Calculated properties

Within PBEsol+D3(BJ), V(Rb)[0] in RbZn4As3 (P4/mmm) (32-atom simulation cell, with respect to the elemental phases) (remark: doubtful: it includes the strain energy of another functional's geometry) is found to have an E_form of 3.0 eV.
Within r2SCAN+D4, InGaSe2 (P3m1) is found to have a calculated minimum direct band gap of 0.888 eV.